Calculated properties

Formula & Space group & System & Theory & Remark & Result \\
\hline
C$_{8}$H$_{10}$N$_{2}$O$_{3}$ & #9 & at 8 GPa & PET-OMat-S+D3(BJ) (machine-learned potential) & without LO-TO splitting & highest Γ-point phonon frequency 3344 cm^-1 \\
C$_{11}$H$_{7}$N & #4 & at 1.5 GPa & N12-SX & - & computed lowest direct bandgap 3.442 eV \\